DFT results

WSSe [P3m1]
functional: PET-OMat-S+D3(BJ) (machine-learned potential)
atomic volume: 18.8 A^3/atom

GaAlP$_{2}$ [R3m], neutral Ga antisite on the Al site (GaAl), 28-atom cell
functional: DFT (PBEsol)
mean outward relaxation of the nearest neighbours around the defect: -0.006 angstrom
maximum host-atom displacement: 0.006 angstrom

TaNbS4 [P2/m], sheet, 2 layers
functional: PBE+D3(BJ)
N(E) within ~0.2 eV of E$_{F}$: 0.517 states/eV per atom

CdO, (001) slab, about 12 Å thick, with Fe for the outermost Cd
functional: DFT (PBEsol)
E$_{vac}$ − E$_{F}$: 4.00 eV